DFT results

crystal & space group & case & functional & migration barrier for Li by vacancies along the easiest path, by a learned potential [eV] \\
\hline
Li4SrP2 & R-3m & ion: Li, by: vacancy, directions: 1 & a learned potential (on structures that it relaxed and DFT didn't) & 0.18 \\
LiSb₃O₄Cl₂ & Amm2, No. 38 & ion: Li, by: vacancy, directions: 1 & a learned potential (on structures that it relaxed and DFT didn't) & 1.97 \\